Calculated properties

C1 Lu5 Se4 in I4/m was studied in BLYP, where its calculated band gap Eg equals 0.00 eV.